formula, symmetry, theory, minimum nearest-neighbour distance for Nb [Å]
monoclinic LiNbO3, #12, DFT (PBE), 1.948
R-Nb2O5, -, PBE+D3(BJ), 1.909